r2SCAN+rVV10 run on (101) surface of α-cristobalite SiO2 with 4.9 Q³ silanols/nm², band of the O-H stretch of weakly hydrogen-bonded OH bonded to Si (the lower in wavenumber of 2 such; one mode per cell) at the reacting site before the step O-H* + Ru(EtCp)(dmpd) → O-Ru(dmpd)* + EtCpH (dmpd = 2,4-dimethylpentadienyl), in-plane cell area of 1.6 nm² (remark: such values missed their lab check in r2SCAN+rVV10) finished: vibrational frequency in the harmonic approximation = 3697 1/cm, harmonic wavenumber ν̃ of the deuterated analogue (D instead of H) = 2693 1/cm